Computed values

Within PBEsol on HSE06 geometries, a Mg–Mg defect pair (Mg_Ga–Mg_Ga) in β-gallium oxide (charge +1, spin 3/2, on the Ga site with 6 O at a mean 2.00 Å and the Ga site with 6 O at a mean 2.00 Å, about C1 symmetry, nucleus: O with 3 Ga at 1.89 to 2.01 Å, 4.05 Å from the atom with the most spin) is found to have an isotropic part of the ¹⁷O hyperfine tensor of -11.3 MHz, an anisotropic ¹⁷O hyperfine coupling constant b (A∥ = a + 2b) of -14.5 MHz, a ¹⁷O nuclear quadrupole coupling e²Qq/h of -0.24 MHz and a Voronoi spin population of the atom of 0.279 electrons.

a regular N atom near the interface of Si3N4 on Si(001) (2.3 Å into the amorphous Si3N4 from interface 2, total charge +1, reaction: H in a bond of the channel → H on the interface's N) was studied in r2SCAN + harmonic transition-state theory (remark: one path at one site in one model; only H's modes are counted; no tunnelling; not checked against measurements), where its forward kinetic isotope effect, k_H/k_D, at 125 °C equals 2.4, its forward kinetic isotope effect, k_H/k_D, at 400 °C equals 1.8, its KIE (k_H/k_D) of the reverse reaction at 125 °C equals 5.2 and its KIE (k_H/k_D) of the reverse reaction at 400 °C equals 2.6.

Within harmonic transition-state theory on optB88-vdW//rev-vdW-DF2, the reaction CH3NC* → CH3N* + C* on Sc/Si-terminated ScSi(010) (axes c < a < b) (remark: the same calculation in rev-vdW-DF2 missed its lab check on barriers) is found to have a log10 k_f(200 °C) in s⁻¹ of 0.9, a log10 k_f(300 °C) in s⁻¹ of 2.9, a log10 k_f(400 °C) in s⁻¹ of 4.4 and a log10 of the reverse rate coefficient in s⁻¹ per surface site at 300 °C, for unit coverages of the reacting species of 7.7.

the gas-phase reaction Si(OCH3)3(CH2CH2CH3) + Si(OH)(OSiH3)3 → Si(OH)(OCH3)2(CH2CH2CH3) + Si(OCH3)(OSiH3)3 (second reactant: a molecular model of a lone silanol; surface modeled: silica) was studied in PBE0-D3(BJ)//ωB97X-D3(BJ) (remark: not checked against measurements; one step's saddle wasn't found in DFT), where its singlet TS enthalpy at 298 K with respect to the isolated reactants (step 1 of 2) equals 54.7 kJ/mol.

Within r2SCAN with half a core hole, an O atom (neighbours Ga at 1.81 Å (which has 4 O), Zn at 1.92 Å (4 O), Zn at 1.94 Å (4 O)) in amorphous Ga-Zn-O with Ga:Zn = 1:2 (defect-free, quenched sample 1, 1 eV broadening, energy scale calibrated to ZnO's measured peak) (remark: such values missed their lab check; a learned potential made the glass) is found to have an O K-edge absorption onset at a cross section of 0.25 Mb of 532.23 eV, an intensity-weighted mean energy of the O K-edge absorption (528–548 eV) of 539.27 eV, a position of the 1st of 3 absorption peaks at the O K edge of 535.2 eV, an O K-edge absorption peak energy (2nd of 3 peaks) of 537.2 eV and an O K-edge XANES peak position (peak 3 of 3) of 542.3 eV.

Within CCSD(T)//ωB97X-D3(BJ), the gas-phase proton-transfer reaction IrCl(CO)3 + HI → IrI(CO)3 + HCl (remark: the same calculation in ωB97M-V missed its lab check on transition metals' reaction enthalpies) is found to have a ΔH_r(T = 298 K) of -40.7 kJ/mol.

Within r2SCAN+rVV10, the reaction Si-O + HCl → Si-Cl + H-O of one molecule with one Si-O bond in a-SiO2 (normal density, bond-switching model) (at one 1.64 Å bond picked for a low transition state, with the attacked Si bonded to 4 O, and the leaving O to 2 Si at an angle of 113° to the bond, before the molecule comes) (remark: the glass is a bond-switching model) is found to have a net charge on the attacked Si by Bader partitioning of 3.25 e and a net Bader charge on the departing O of -1.63 e.

thermal ALD of Mo3Si on Si-terminated Mo3Si(110) using Mo(C6H6)2, Si2Cl6 and H2 in sequence (doses: 10 Pa for 2 s then 100 Pa for 10 s then 100 Pa for 10 s, with 5 s purges) was studied in a mean-field microkinetic model on rev-vdW-DF2 (worse than guessing on published processes) (remark: this model missed its lab check; the model has no sink for the precursor's carbon, so any that stays limits growth; some by-products' volatility is assumed; no growth of Mo3Si; that may be false, as this functional puts deposition too far uphill; the lack of growth may be false, as a ligand can't leave in the model), where its net Mo growth per cycle at 100 °C equals 0.00 atoms/nm² and its net Si growth per cycle at 100 °C equals 0.00 atoms/nm².

A C atom (bonded to 3 H and Si; one of 2 alike) of intact adsorbed SiMe2(NMe2)2 on fluorinated (001) surface of monoclinic HfO2 with a bridging F coverage of 7.6 nm⁻² (coverage 0.95 per nm²) was studied in r2SCAN+rVV10 (remark: one of several forms of this termination; the surface is metastable, as it has a lower form), where its C-H bond distance equals 1.09 Å, its C-Si bond distance equals 1.86 Å and its height relative to the topmost heavy atom of the surface before adsorption equals 3.0 Å.

A Si atom (bonded to 1 O at 1.62 Å, 1 F at 1.66 Å and 2 Si at 2.31 to 2.35 Å; bonded to the added F; 1.1 Å into the Si from the interface) at a regular Si-Si bond with added F (charge +1; 0.9 Å into the Si from the interface) in a stack of (001)Si/Si4O5N2 structure was studied in PBEsol ΔSCF on HSE06 geometries (remark: atoms' shifts narrowly missed their lab check; one small model of the interface; the frozen core made Si's shifts 12% too large in test molecules), where its Si 2p CLS vs. the average BE inside defect-free Si equals 2.26 eV, its Si 2p binding energy shift due to initial-state effects, relative to the line averaged over the silicon interior before the defect is introduced equals 1.60 eV and its final-state component of the Si 2p CLS (vs. defect-free Si interior average) equals 0.66 eV.

perovskite BaZrO3 with 1 Cd for Ba in 8 formula units (stress-free, space group Pm, pseudocubic axes a ≤ b ≤ c) was studied in PBEsol on r2SCAN+rVV10 geometries (remark: not checked against measurements), where its ⟨Z*_aa⟩ of Ba equals 2.70 e, its average Born effective charge of Ba along the b axis equals 2.75 e, its avg. Ba Born effective charge (BEC, cc component) equals 2.73 e, its ⟨Z*_aa⟩ of Cd equals 2.61 e, its average Born effective charge of Cd along the b axis equals 2.67 e and its avg. Cd Born effective charge (BEC, cc component) equals 2.26 e.

Within HSE06, an Al–Al defect pair (Al_Hf–Al_Hf) in ordered Hf0.5Zr0.5O2 (space group Pc) (polar orthorhombic phase, Hf and Zr in alternate (001) planes, charge -1, spin 1/2, about C1 symmetry, nucleus: O with 1 Al at 1.86 Å and 1 Zr at 2.22 Å, with the most spin) (remark: this charge is never the stable one) is found to have an isotropic part of the ¹⁷O hyperfine tensor of -47.4 MHz, an anisotropic ¹⁷O hyperfine coupling constant b (A∥ = a + 2b) of -113 MHz, a ¹⁷O nuclear quadrupole coupling e²Qq/h of -12.1 MHz, an electric field gradient asymmetry parameter of 0.48, a Voronoi spin population of the atom of 0.731 electrons and a s contribution to the site's PAW-sphere spin magnetisation of 0.011 electrons.

Within RPBE//rev-vdW-DF2, the reaction TiCpCl3* → TiCpCl2* + Cl* on Si-terminated C54-TiSi2(111) precovered with 7.3 CH3 per nm² (1.36 nm² cell) (remark: the surface itself rearranges; the layer rearranges into a lower form than its reference; the barrier may be too high, as the path starts above the reactants' lowest state; counts from the reactant's rearranged layer; the top may be too high, as its layer is in a higher form than the reactant's; may include a further rebuilding of the surface; the reactant is unbound in this method, so this means little) is found to have a forward activation barrier from the adsorbed reactant of 2.10 eV.

NbAl3 (space group I4/mmm) (D022 structure, in biaxial tension in (100), equal strains in the plane, free along its normal) was studied in r2SCAN (remark: past the first instability in r2SCAN), where its ε_⊥ at biaxial strain ε_∥ = 10% equals -6.4 %, its ε_⊥ at biaxial strain ε_∥ = 11% equals -7.4 %, its ε_⊥ at biaxial strain ε_∥ = 12% equals -8.8 % and its ε_⊥ at biaxial strain ε_∥ = 14% equals -17.8 %.

Within TASK, Zn on Si's site near the interface of amorphous SiO2 on amorphous InGaZnO4 (0.8 Å into the amorphous SiO2 from interface 2, at a site bonded to 4 O) (remark: one site in one model; a metastable level in HSE06; includes a wider rearrangement of the stack; not converged with the cell's size; the same calculation in HSE06 missed its lab check) is found to have a -1/-2 trap level above the valence band edge of amorphous InGaZnO4 of 0.71 eV.

Within r2SCAN on PBEsol geometries, Br randomly substituted for Ru in ruthenium (Ru) (space group P6_3/mmc) (3.1 per 100 lattice sites) is found to have an electronic density of states at the Fermi energy, N(E_F) of 0.79 states/(eV atom).

Within HSE06, a Bi substitutional on Si (Bi_Si) in sinoite (disilicon dinitride oxide) (charge 0, spin 1/2, about C1 symmetry, nucleus: Si with 1 O at 1.63 Å and 3 N at 1.68 to 1.72 Å, 4.67 Å from the atom with the most spin) (remark: the isotropic part lacks core polarization) is found to have an isotropic ²⁹Si hyperfine parameter A_iso of 9.28 MHz and an anisotropic HF interaction constant b for ²⁹Si (defined by A∥ = a + 2b) of -0.66 MHz.

a ferroelectric Pca2_1 ZrO2(111) film sandwiched between Ru(0001) electrodes under short-circuit conditions (6 cation planes thick, hcp Ru strained to fit the film, abrupt single-domain model, polarization counted from cubic fluorite, with 1/2 O added and 1/2 H added for each outermost cation at its top interface, at the bottom electrode) was studied in TASK on r2SCAN+rVV10 geometries (remark: the same calculation in r2SCAN+rVV10 missed its lab check; includes any change in the interface's bonding), where its n-type SBH difference between polarization states (away from minus toward the electrode) equals -0.21 eV.

The bound He–vacancy pair, with the vacancy on the Si site, in rhodium silicide (RhSi) (space group Pnma) (He next to 4 Rh) was studied in r2SCAN+rVV10 on rescaled r2SCAN geometries (remark: not checked against measurements), where its binding energy of interstitial helium to the vacancy excluding ZPE (positive for attraction) equals 2.49 eV and its zero-point-corrected vacancy binding energy E_bind of interstitial He (ZPE from r2SCAN, positive when binding is favorable) equals 2.55 eV.

La migration by the interstitial mechanism in zinc-blende ZnS (space group F-43m) (path: the lowest for long-range travel, charge +3) was studied in DD-r2SCAN (remark: not checked against measurements), where its minimum eigenvalue of ΔP_ij = P_ij(saddle) − ⟨P_ij(ground state)⟩, averaged over orientations, P being the elastic dipole tensor (positive for expansion) equals -3.1 eV, its ΔP_2 (ΔP_1 ≤ ΔP_2 ≤ ΔP_3), principal values of the saddle-point elastic dipole minus the orientation-averaged ground-state dipole, positive = expansive equals -0.4 eV and its maximum eigenvalue of the elastic dipole difference P_saddle − ⟨P_gs⟩, with ⟨ ⟩ the average over orientations (positive = expansive) equals 8.1 eV.

Within r2SCAN molecular dynamics, one impact of a neutral 50 eV Ar atom on isolated graphene monolayer (incident along the normal, on a line that passes 1.10 Å from C at the top and 1.11 Å from C at the top, slab at 0 K, depths below the host's highest atom, negative above it) (remark: one trajectory, not a mean) is found to have a depth of the incident particle at 0.8 fs of -3.22 Å, a depth of the incident particle at 5 fs of -2.57 Å, a depth of the incident particle at 9.2 fs of -1.93 Å, a depth of the incident particle at 13.5 fs of -1.32 Å, a depth of the incident particle at 16.3 fs of -0.98 Å and a depth of the incident particle at 19.4 fs of -0.67 Å.

Within r2SCAN+rVV10, the reaction C2H5* + H* → C2H6(g) (recombinative desorption) at two bonded surface atoms (Al-C2H5 and N-H) on AlN(11-20), otherwise clean (1.07 nm² cell) (remark: its k-points omit Γ, so the gap may be too wide) is found to have a position of the reacted slab's lowest empty electronic state relative to E_vac after release of any product gas of -2.03 eV.

Within PBEsol on r2SCAN geometries, one impact of a neutral 75 eV Ar atom on Br-passivated 2×1 Si(100) surface with each dimer atom capped by a single Br (incident along the normal, aimed at a point 0.1 Å from the highest Si atom, on a line that passes 0.77 Å from Br 2.1 Å above the top and 0.10 Å from Si at the top, slab at 0 K, at the moment of the greatest force on the projectile) (remark: not checked against measurements; one trajectory, not a mean) is found to have an E_pot − E_pot(slab at rest, projectile at ∞) of 33.80 eV.

Within r2SCAN+rVV10, an unsupported 6-cation-layer ZrO2 (001) slab cleaved from the antipolar Pbca phase (indexed on a 10.1 × 5.3 × 5.1 Å cell, bare, doped with 1 Si for Zr per 53 Å² cell, dopants in the outermost cation layer) (remark: not checked against measurements) is found to have an average bond-vector change from doping in cation layer 1, counting from the doped side of 0.74 Å, an average bond-vector change from doping in cation layer 2, counting from the doped side of 0.21 Å, an average bond-vector change from doping in cation layer 3, counting from the doped side of 0.10 Å, an average bond-vector change from doping in cation layer 4, counting from the doped side of 0.04 Å, an average bond-vector change from doping in cation layer 5, counting from the doped side of 0.01 Å and an average bond-vector change from doping in cation layer 6, counting from the doped side of 0.01 Å.

A Ga atom (bonded to 5 O; 2.32 Å from the defect) at interstitial H (charge -1; as a hydroxyl; nearest metals Ga at 2.3 Å, Ga at 2.6 Å, In at 2.6 Å, In at 2.9 Å and Ga at 3.1 Å) in amorphous In-Ga-O with In:Ga = 1:1 was studied in LAK on r2SCAN geometries (remark: such values missed their lab check; a learned potential made the glass; metals trap two of the electrons, and in HSE06 such forms are almost never as stable as charge +1; includes a lasting rearrangement of the glass), where its ⁷¹Ga QCC (C_Q) equals -30.6 MHz.

Within r2SCAN with half a core hole, an O atom (neighbours Ga at 1.80 Å (which has 4 O), Zn at 1.89 Å (4 O), Zn at 1.98 Å (4 O)) in amorphous Ga-Zn oxide (Ga:Zn = 1:5) (defect-free, quenched sample 3, 1 eV broadening, energy scale calibrated to ZnO's measured peak) (remark: such values missed their lab check; a learned potential made the glass) is found to have an O K-edge absorption onset at a cross section of 0.25 Mb of 532.12 eV, an intensity-weighted mean energy of the O K-edge absorption (528–548 eV) of 538.96 eV, a position of the 1st of 2 absorption peaks at the O K edge of 536.4 eV and an O K-edge absorption peak energy (2nd of 2 peaks) of 544.5 eV.

Within ωB97X-D3(BJ), the gas-phase ligand exchange W((CH3)3CN)2(N(CH3)2)2 + AlH3 → WH((CH3)3CN)2(N(CH3)2) + AlH2(N(CH3)2) is found to have a d(W–H) of the new bond in the first product of 1.73 Å, a Mayer's bond order for the new tungsten-hydrogen bond in the first-listed product of 0.99, a q_W (Hirshfeld, product 1) of 0.55 e, an Al-N distance (new bond, second product) of 1.77 Å, an Al-N Mayer BO (bond formed, product 2) of 1.20 and a q_Hirshfeld(Al) in product 2 of 0.49 e.

a lone Na ad-atom directly on RuAl(110), with no layer in between was studied in transition-state theory on RPBE with rev-vdW-DF2's prefactor (remark: the same calculation in r2SCAN+rVV10 missed its lab check on barriers; only a scale, as the barrier is under 3 kT), where its hopping rate per path in the second easiest direction at 250 °C equals 1.1e+11 s⁻¹ and its hopping rate per path in the second easiest direction at 400 °C equals 2.1e+11 s⁻¹.

a ferroelectric Pca2_1 Hf0.5Zr0.5O2(001) film sandwiched between W(110) electrodes under short-circuit conditions (8 cation planes thick, ordered alloy, bcc W strained to fit the film, abrupt single-domain model, polarization counted from cubic fluorite, with Ti in place of all the outermost cations at its top interface) was studied in r2SCAN+rVV10 (remark: not checked against measurements; such voltages were far off in lab checks, mostly with the wrong sign), where its built-in potential at zero displacement field (top minus bottom electron barrier) equals 0.15 V.

Within r2SCAN, CuPd (space group Pm-3m) (in shear on (110) along [1-11], other stresses relaxed) (remark: not checked against measurements; so low a stress is rough, and there may be a later peak; in r2SCAN an instability sets in before the peak) is found to have an engineering shear strain at peak shear stress of 11.4 %.

the gas-phase ligand exchange Nb((CH3)3CN)(N(CH3)2)3 + Si2H6 → NbH((CH3)3CN)(N(CH3)2)2 + CH3N(CH3)SiH2SiH3 was studied in ωB97M-V on a saddle from the learned potential OrbMol-v2 (remark: not checked against measurements; DFT didn't confirm this saddle), where its saddle-point electronic energy on the singlet PES relative to the reactant asymptote equals 10.8 kJ/mol.

Within r2SCAN+rVV10, the reaction O(surface) + 1/2 S2(g) → S(surface) + 1/2 O2(g) on initially bare tetragonal SrTiO3(001), SrO-ended, after replacing 9.9 O per nm² by S (1.21 nm² cell) (remark: not checked against measurements; the slab may be too thin; this coverage is unstable against its neighbours, or a lower structure was missed) is found to have a mean energy change of the reaction on going from zero to this coverage of 1.83 eV.